formula, system, functional, remark, result
"amorphous mixed oxide of indium, gallium and zinc in the atomic proportions 4:1:1", "In atom (bonded to 6 O; 3.32 Å from the defect) at interstitial H (charge -1; as H on metal; nearest metals In at 1.8 Å, Zn at 2.0 Å, In at 2.6 Å, Ga at 3.0 Å and Ga at 3.2 Å)", r2SCAN meta-GGA, "such values missed their lab check, which had only other elements; a learned potential made the glass; usually not the lowest form at this charge", nuclear quadrupole interaction constant C_Q(¹¹⁵In) -105 MHz; electric-field-gradient (EFG) asymmetry η 0.47
a-In-Zn-O (cation ratio In:Zn = 1:1), "In atom (bonded to 6 O; 2.50 Å from the defect) at interstitial H (charge -1; as a hydroxyl; nearest metals In at 2.5 Å, In at 2.5 Å, In at 2.7 Å, Zn at 2.8 Å and In at 2.9 Å)", HSE06 on r²SCAN geometries, "such values missed their lab check, which had only other elements; a learned potential made the glass; it may ionize in a larger cell; metals trap two of the electrons, and in HSE06 such forms are almost never as stable as charge +1", nuclear quadrupole interaction constant C_Q(¹¹⁵In) 144 MHz
a-In-Ga-O (cation ratio In:Ga = 2:1), "In atom (bonded to 6 O; 2.80 Å from the defect) at interstitial H (charge -1; as a hydroxyl; nearest metals Ga at 2.4 Å, In at 2.7 Å, In at 2.8 Å, Ga at 2.8 Å and In at 3.0 Å)", LAK on r²SCAN geometries, "such values missed their lab check, which had only other elements; a learned potential made the glass; it may ionize in a larger cell; metals trap two of the electrons, and in HSE06 such forms are almost never as stable as charge +1", nuclear quadrupole interaction constant C_Q(¹¹⁵In) 70 MHz
am-In2O3, "In atom (bonded to 6 O at 2.18 to 2.30 Å), defect-free, melt-quenched sample 6", LAK on r²SCAN geometries, "such values missed their lab check, which had only other elements; a learned potential made the glass", nuclear quadrupole interaction constant C_Q(¹¹⁵In) 123 MHz
amorphous In-Ga-Zn oxide (In:Ga:Zn = 3:2:1), "In atom (bonded to 5 O; 3.84 Å from the defect) at an O vacancy holding one H (charge +1; as H on metal; the missing O was bonded to 1 In, 2 Ga and 1 Zn; nearest metals Ga at 1.8 Å, In at 2.0 Å, Ga at 2.6 Å, Zn at 3.1 Å and Ga at 3.2 Å)", LAK on r²SCAN geometries, "such values missed their lab check, which had only other elements; a learned potential made the glass", nuclear quadrupole interaction constant C_Q(¹¹⁵In) -225 MHz
a-In-Ga-O (cation ratio In:Ga = 3:1), "In atom (bonded to 6 O; 2.74 Å from the defect) at interstitial H (charge -1; as H on metal; nearest metals In at 1.8 Å, Ga at 2.1 Å, In at 2.7 Å, In at 2.9 Å and In at 3.3 Å)", r2SCAN meta-GGA, "such values missed their lab check, which had only other elements; a learned potential made the glass; usually not the lowest form at this charge", nuclear quadrupole interaction constant C_Q(¹¹⁵In) 312 MHz; electric-field-gradient (EFG) asymmetry η 0.59
amorphous In-Ga-Zn oxide (In:Ga:Zn = 2:3:1), "In atom (bonded to 6 O; 2.98 Å from the defect) at interstitial H (charge +1; as a hydroxyl; nearest metals Ga at 2.3 Å, Ga at 2.6 Å, In at 2.6 Å, In at 3.0 Å and Ga at 3.0 Å)", LAK on r²SCAN geometries, "such values missed their lab check, which had only other elements; a learned potential made the glass", nuclear quadrupole interaction constant C_Q(¹¹⁵In) -307 MHz
amorphous In-Ga-Zn oxide (In:Ga:Zn = 3:1:1), "In atom (bonded to 6 O; 3.46 Å from the defect) at interstitial H (charge -1; as a hydroxyl; nearest metals Zn at 2.4 Å, Zn at 2.7 Å, In at 2.7 Å, In at 2.9 Å and In at 2.9 Å)", HSE06 on r²SCAN geometries, "such values missed their lab check, which had only other elements; a learned potential made the glass; metals trap two of the electrons, and in HSE06 such forms are almost never as stable as charge +1; includes a lasting rearrangement of the glass", nuclear quadrupole interaction constant C_Q(¹¹⁵In) 192 MHz
amorphous In-Zn oxide (In:Zn = 5:1), "In atom (bonded to 5 O; to 6 O without the defect; 3.64 Å from the defect) at interstitial H (charge -1; as a hydroxyl; nearest metals In at 2.6 Å, In at 2.7 Å, In at 2.7 Å, In at 3.0 Å and In at 3.1 Å)", LAK on r²SCAN geometries, "such values missed their lab check, which had only other elements; a learned potential made the glass; it may ionize in a larger cell; metals trap two of the electrons, and in HSE06 such forms are almost never as stable as charge +1; includes a lasting rearrangement of the glass", nuclear quadrupole interaction constant C_Q(¹¹⁵In) 190 MHz
a-In-Zn-O (cation ratio In:Zn = 1:3), "In atom (bonded to 5 O; 3.13 Å from the defect) at interstitial H (charge -1; as H on metal; nearest metals Zn at 1.6 Å, Zn at 1.7 Å, In at 3.0 Å, Zn at 3.0 Å and In at 3.1 Å)", LAK on r²SCAN geometries, "such values missed their lab check, which had only other elements; a learned potential made the glass; the structure isn't a minimum in HSE06; usually not the lowest form at this charge", nuclear quadrupole interaction constant C_Q(¹¹⁵In) -174 MHz
a-In-Zn-O (cation ratio In:Zn = 2:1), "In atom (bonded to 6 O at 2.08 to 2.41 Å) (the lower in coupling of 2 such), defect-free, melt-quenched sample 7", LAK on r²SCAN geometries, "such values missed their lab check, which had only other elements; a learned potential made the glass", nuclear quadrupole interaction constant C_Q(¹¹⁵In) -326 MHz
"amorphous mixed oxide of indium, gallium and zinc in the atomic proportions 10:1:1", "In atom (bonded to 6 O; to 5 O without the defect; 2.71 Å from the defect) at interstitial H (charge -1; as a hydroxyl; nearest metals In at 2.5 Å, In at 2.6 Å, In at 2.7 Å, In at 2.7 Å and In at 3.0 Å)", r2SCAN meta-GGA, "such values missed their lab check, which had only other elements; a learned potential made the glass; it may ionize in a larger cell; metals trap two of the electrons, and in HSE06 such forms are almost never as stable as charge +1; includes a lasting rearrangement of the glass", nuclear quadrupole interaction constant C_Q(¹¹⁵In) 171 MHz; electric-field-gradient (EFG) asymmetry η 0.65
"amorphous mixed oxide of indium, gallium and zinc in the atomic proportions 1:1:2", "In atom (bonded to 5 O at 2.06 to 2.30 Å), defect-free, melt-quenched sample 7", LAK on r²SCAN geometries, "such values missed their lab check, which had only other elements; a learned potential made the glass", nuclear quadrupole interaction constant C_Q(¹¹⁵In) 319 MHz
a-In-Ga-O (cation ratio In:Ga = 1:2), "In atom (bonded to 5 O at 2.01 to 2.26 Å), defect-free, melt-quenched sample 4", LAK on r²SCAN geometries, "such values missed their lab check, which had only other elements; a learned potential made the glass", nuclear quadrupole interaction constant C_Q(¹¹⁵In) -278 MHz
a-In-Zn-O (cation ratio In:Zn = 1:2), "In atom (bonded to 5 O at 2.07 to 2.35 Å), defect-free, melt-quenched sample 4", LAK on r²SCAN geometries, "such values missed their lab check, which had only other elements; a learned potential made the glass", nuclear quadrupole interaction constant C_Q(¹¹⁵In) 223 MHz
"amorphous mixed oxide of indium, gallium and zinc in the atomic proportions 2:1:3", "In atom (bonded to 5 O; 2.77 Å from the defect) at interstitial H (charge +1; as a hydroxyl; nearest metals In at 2.5 Å, In at 2.7 Å, In at 2.8 Å, Zn at 2.9 Å and Zn at 3.1 Å)", r2SCAN meta-GGA, "such values missed their lab check, which had only other elements; a learned potential made the glass", nuclear quadrupole interaction constant C_Q(¹¹⁵In) 239 MHz; electric-field-gradient (EFG) asymmetry η 0.84